Calculations on NaCa6GdF16 in P-6m2 with r2SCAN meta-GGA yield a ΔE_f of -4.0 eV per atom.
Calculations on Nd₈O₉Se₃ in C2/m with HSE06 hybrid DFT (remark: 4f levels left out) yield a computed bandgap of 3.3 eV.
Calculations on rock-salt thorium(IV) carbide with GGA-PBEsol yield a B_0 of 140 GPa. When it is measured, the bulk modulus is 125 GPa.
Calculations on Al₄O₂(BO₄)(BO₃) in Cmc2₁ with HSE06 hybrid DFT yield a computed bandgap of 7.2 eV.